With r2SCAN meta-GGA, we obtain for Mg3ZnTe4 (P-43m, #215) a calculated Kane energy at the minimum direct band gap of 8.03 eV.